[r2SCAN+rVV10] Ag3SbTe3 (R3c): volume = 28.5 Å³ per atom
[r2SCAN] Mg2Pt5In (Pbam): calculated band gap with spin-orbit coupling = 0.00 eV
[r2SCAN] Ti5Sn3B (P63/mcm): width of hyperbolic range = 0.00 eV, mean interband ε2 from 800 to 2500 nm = 27
[HSE06] SbS2 (C2/m): calculated least direct gap = 2.08 eV, calculated band gap with spin-orbit coupling = 1.69 eV, calculated least direct gap with spin-orbit coupling = 2.01 eV